Simulation summary

O₄ScV [P2/c] by r²SCAN+rVV10 -> formation energy -3.15 eV atom⁻¹